Calculated properties

cubic intermetallic UNiPt4 (F-43m, No. 216) by r2SCAN meta-GGA => calculated bandgap 0.00 eV
CdSn2As2 (R-3m), (11-20) surface, 4.0 Å film by r2SCAN meta-GGA => calculated bandgap 0.00 eV